Computed values

[r²SCAN+rVV10] Si₄₀O₄₀N₁₈C₁₀H₁₄ model of amorphous SiOCN with 11 at.% hydrogen, reaction Si-O + HBr → Si-Br + H-O of one molecule with one Si-O bond, at one 1.62 Å bond picked as typical, with the attacked Si bonded to 3 O and 1 N, and the leaving O to 2 Si at an angle of 120° to the bond (remark: the glass is a bond-switching model; the highest of 2 saddles; the attacked bond doesn't fully break; the search may have missed a lower form): zero-point correction to the transition-state energy (relative to the free gas and the empty glass) = 0.03 eV
[r²SCAN+rVV10] MgSiO₃ in the amorphous state, reaction Mg-O + NH3 → Mg-NH2 + H-O of one molecule with one Mg-O bond, at one 1.97 Å bond picked for a low transition state, with the attacked Mg bonded to 4 O, and the leaving O to 1 Si and 2 Mg at angles of 91° and 141° to the bond (remark: a learned potential made the glass; other bonds change too; the attacked bond doesn't fully break): zero-point correction to the transition-state energy (relative to the free gas and the empty glass) = 0.08 eV, zero-point correction to the reaction energy (from the free gas and the empty glass) = 0.10 eV
[r²SCAN+rVV10] Si(111) with one H bonded to every outermost Si atom, etch step (*Si)SiI3 + I(g) → *Si• + SiI4(g) (I• breaking the last Si-Si back bond; once the site has reacted with 2 HI), 1.15 nm² cell (remark: its electronic state is in doubt; other bonds change too; without the halogen atom's spin-orbit coupling): zero-point correction to the transition-state energy (relative to the separated reactants) = -0.01 eV
[r²SCAN+rVV10] borosilicate glass (BSG) with 4 B atoms per 15 Si atoms (Si₃₀B₈O₇₂ cell), reaction Si-O + HCl → Si-Cl + H-O of one molecule with one Si-O bond, at one 1.61 Å bond picked as typical, with the attacked Si bonded to 4 O, and the leaving O to 2 Si at an angle of 144° to the bond (remark: the glass is a bond-switching model; rough, as the saddle's unstable mode wasn't resolved): zero-point correction to the transition-state energy (relative to the free gas and the empty glass) = 0.12 eV
[r²SCAN+rVV10] α-cristobalite SiO2(101) with 4.9 single silanols per nm², etch step (*O)3Si(OH) + HF(g) + NH3(g) → (*O)2SiF(OH) + *OH + NH3(g) (HF breaking the Si-O back bond, with NH3 as the proton's relay), 1.63 nm² cell (remark: the saddle covers only a later part of the step): zero-point correction to the transition-state energy (relative to the separated reactants) = 0.20 eV
[r²SCAN+rVV10] β-Si3N4(0001) with 6.0 NH2 and 6.0 NH per nm², etch step (*N)2SnF2 + HF(g) + H2O(g) → (*N)SnF3···*NH + H2O(g) (HF adding across the Sn-N back bond, with H2O as the proton's relay; once the site has reacted with 1 HF; Sn in place of the reacting Si atom; the site also has a dative bond to *NH2), 1.50 nm² cell: zero-point correction to the transition-state energy (relative to the separated reactants) = 0.10 eV, zero-point correction to the reaction energy (from the separated reactants to the separated products) = 0.13 eV
[r²SCAN+rVV10] Al₃O₃N in the amorphous state, reaction Al-O + HCl → Al-Cl + H-O of one molecule with one Al-O bond, at one 1.76 Å bond picked as typical, with the attacked Al bonded to 2 O and 2 N, and the leaving O to 3 Al at angles of 93° and 137° to the bond (remark: a learned potential made the glass; other bonds change too; the attacked bond doesn't fully break): zero-point correction to the transition-state energy (relative to the free gas and the empty glass) = 0.06 eV, zero-point correction to the reaction energy (from the free gas and the empty glass) = 0.17 eV
[r²SCAN+rVV10] GeSe in the amorphous state, reaction Ge-Se + H2 → Ge-H + H-Se of one molecule with one Ge-Se bond, at one 2.52 Å bond picked as typical, with the attacked Ge bonded to 3 Se, and the leaving Se to 2 Ge at an angle of 109° to the bond (remark: a learned potential made the glass; the attacked bond doesn't fully break; includes a lasting rearrangement of the glass): zero-point correction to the transition-state energy (relative to the free gas and the empty glass) = 0.04 eV, zero-point correction to the reaction energy (from the free gas and the empty glass) = 0.11 eV
[r²SCAN+rVV10] bare rutile SnO2(110), reaction Hf(NMe2)4 → Hf(NMe2)3* + NMe2* (dissociative adsorption), 1.29 nm² cell (remark: charge probably enters the slab's conduction band, so it's sensitive to the k-mesh and method; its electronic state is in doubt; sensitive to the slab's thickness; the saddle covers only a later part of the step): zero-point correction to the transition-state energy (relative to the separated reactants) = -0.04 eV
[r²SCAN+rVV10] Y₂O₃ in the amorphous state, reaction Y-O + H2 → Y-H + H-O of one molecule with one Y-O bond, at one 2.28 Å bond picked for a low product, with the attacked Y bonded to 6 O, and the leaving O to 4 Y at angles of 89°, 100° and 134° to the bond (remark: a learned potential made the glass; other bonds change too; the attacked bond doesn't fully break): zero-point correction to the transition-state energy (relative to the free gas and the empty glass) = 0.11 eV, zero-point correction to the reaction energy (from the free gas and the empty glass) = 0.22 eV